We ran DFT (PBEsol) on Va_Al^{0} (4-fold site) in Al4Ba (space group No. 139) (25-atom simulation cell) and found that its average nearest-neighbor outward relaxation at the defect site is -0.078 Å and its maximum displacement of a host atom from its unrelaxed position is 0.134 Å.

When P_Ga^{0} in GaIn3P4 (space group No. 38) (32-atom simulation cell) is calculated with r2SCAN meta-GGA, the average nearest-neighbor outward relaxation at the defect site is 0.032 Å and the maximum displacement of a host atom from its unrelaxed position is 0.179 Å.

We ran DFT (PBE) on Va_Mg^{0} in MgTe (space group No. 36) (+1.5% biaxial strain in the (10-10) plane, 32-atom supercell) and found that its average nearest-neighbor outward relaxation at the defect site is -0.042 Å and its maximum displacement of a host atom from its unrelaxed position is 0.095 Å.

When a neutral Si vacancy in Ti3MoSi2C6 (space group C2) (36-atom cell) is calculated with r2SCAN meta-GGA, the average nearest-neighbor outward relaxation at the defect site is 0.342 Å and the maximum displacement of a host atom from its unrelaxed position is 0.364 Å.